Computed values

* Sn interstitial in amorphous SiOCN with an H content of 11%, mean over the most stable site of each cell: HSE06 on r2SCAN geometries (remark: not checked against measurements; the glass is a bond-switching model) (2+/0) thermodynamic transition level above the valence band edge 1.98 eV